* tetragonal Ir2ZrAl in P4/mmm: r²SCAN bulk modulus B_0 226 GPa
* monoclinic CaLaScHfO6 in Pc: HSE06 theoretical energy gap 5.90 eV
* Cr(HF2)3 in R-3, (3-1-21) surface: r2SCAN+U+rVV10 (remark: may be polar) surface energy 0.60 J/m²
* K2CuGaAs2 in P42/m: r2SCAN+rVV10 magnetic moment per atom 0.00 μ_B/atom
* Cs6Tl2YTe4F23 in P-1: HSE06 theoretical direct gap E_g^dir 2.67 eV
* monoclinic Sr5LaV2O7N3(100) in P2_1: r²SCAN CO adsorption energy (r2SCAN) -1.13 eV, H2O adsorption energy (r2SCAN) -1.17 eV, r2SCAN adsorption energy difference (CO minus H2O) 0.03 eV
* monoclinic Ba2Sn3O8 in C2/m: DD-r2SCANH with spin-orbit coupling DD-r2SCANH minimum direct gap minus fundamental gap 0.54 eV
* trigonal Hf4Ge2N3 in P-3m1: r²SCAN ρ_calc 11.91 g/cc, formation energy with respect to competing phases 159 meV/atom, cohesive energy of the solid 6.57 eV atom⁻¹, electronic DOS g(E_F) 0.25 per eV per atom